Computed values

GGA-PBEsol run on rock-salt AlN doped with 4.17 at.% Fe (cation basis), stress-free, Al46Fe2N48 SQS supercell, one configuration (remark: not checked against measurements) finished: lattice parameter a = 4.055 Å
r²SCAN run on diffusion of the pair of substitutional Mo and a vacancy on Al sites along the Σ5 (210)[001] symmetric tilt grain boundary in L12 Al3Sc (remark: not checked against measurements) finished: defect formation energy at the boundary minus that of the same defect in bulk Al3Sc = -1.35 eV